Calculated properties

According to r2SCAN, Ba₆Zn₂In (Immm) has a magnetisation of 0.023 T and a spin polarisation at Fermi level of -6 %.

At the r2SCAN level, ordered Ta₀.₅Nb₀.₅Sn₂ (I4/mcm) shows a magnetisation of 0.026 T and a spin polarisation at Fermi level of 31 %.

At the r2SCAN level, Mn₆CoIr (Amm2) shows a magnetisation of 0.93 T and a spin polarisation at Fermi level of 8 %.

At the r²SCAN+rVV10 level, Rb₂CrNp₂S₆ (C2/m) shows a magnetisation of 0.38 T and a spin polarisation at Fermi level of 100 %.

According to r2SCAN, MnCo₂Pt₈ (C2/m) has a magnetisation of 0.77 T and a spin polarisation at Fermi level of -13 %.

According to r²SCAN+U, Cs₂PbCo₃F₁₂ (P-1) has a magnetisation of 0.12 T.

According to r²SCAN+rVV10, CrV2Te6 (C2/m) has a magnetisation of 0.26 T and a spin polarisation at Fermi level of 37 %.

According to r2SCAN, La₄AgN₂ (Cmcm) has a magnetisation of 0.062 T and a spin polarisation at Fermi level of 22 %.

According to r2SCAN, Ti₄AgGaC₂ (P6₃/mmc) has a magnetisation of 0.062 T and a spin polarisation at Fermi level of -24 %.

At the r2SCAN level, Sc12GaAl3 (P4/mmm) shows a magnetisation of 0.24 T and a spin polarisation at Fermi level of 59 %.

At the r2SCAN level, Na₂HgPuO₆ (Pnnm) shows a magnetisation of 0.16 T and a spin polarisation at Fermi level of -100 %.

According to r2SCAN, NiCo5Se8 (F-43m) has a magnetisation of 0.050 T and a spin polarisation at Fermi level of 64 %.

According to r²SCAN+rVV10, NpBrCl₄ (P-1) has a magnetisation of 0.13 T.

At the r2SCAN level, CoRhPt (I4mm) shows a magnetisation of 1.00 T and a spin polarisation at Fermi level of -39 %.

According to r²SCAN+rVV10, C13H13Cl2CuN3OS (P-1) has a magnetisation of 0.033 T.

At the r2SCAN level, La₁₀ZnSi₅ (Fmm2) shows a magnetisation of 0.027 T and a spin polarisation at Fermi level of 41 %.

At the r2SCAN level, LiCdPdF₆ (P4₂nm) shows a magnetisation of 0.10 T.

According to r2SCAN, Ag2MnV2Se6 (C2/m) has a magnetisation of 0.32 T and a spin polarisation at Fermi level of 100 %.

At the r²SCAN+rVV10 level, KU2Se6 (Immm) shows a magnetisation of 0.20 T and a spin polarisation at Fermi level of 30 %.

At the r²SCAN+rVV10 level, LaEu₂SnN (P4/mmm) shows a magnetisation of 1.27 T and a spin polarisation at Fermi level of 93 %.

According to r²SCAN+U, Tl₂GaPuBr₆ (P2₁/c) has a magnetisation of 0.16 T.

At the r2SCAN level, V₂CoB₂ (P4/mbm) shows a magnetisation of 0.60 T and a spin polarisation at Fermi level of 12 %.

According to r2SCAN, Sr6MgAl2 (Immm) has a magnetisation of 0.025 T and a spin polarisation at Fermi level of -35 %.

According to r²SCAN+U, Ni2Mn3Fe(PO4)6 (P1) has a magnetisation of 0.028 T.